DFT results

compound; symmetry; functional; remark; net magnetization [Bohr magnetons per atom]; measured
CsAuIBr2; I4/mmm; r2SCAN+rVV10; -; 0.00; -
TaSiTe; P4/nmm; PBEsol; -; 0.00; -
SrCaN; P-3m1; r²SCAN; -; 0.00; -
InAlTeO6; R3; HSE06; -; 0.00; -
cubic cesium lead bromide; Pm-3m; r2SCAN+rVV10; -; 0.00; -
Th6SiP7; R3; r²SCAN; -; 0.00; -
Fe2C; Pnnm; r²SCAN; the magnetic order is undecided; 1.28; Fe2C (ε): saturation moment per atom = 1.15 μB
sodium hexafluorogallate; C2/m; r2SCAN+U; -; 0.00; -
AlSi3As; Cc; PBE; -; 0.00; -
BaMnS3; P63/mmc; r²SCAN; -; 0.00; -
LiNbNi2Bi2; I-42d; r2SCAN+rVV10; -; 0.00; -
Cs2CaSiO4; Pnma; r²SCAN; -; 0.00; -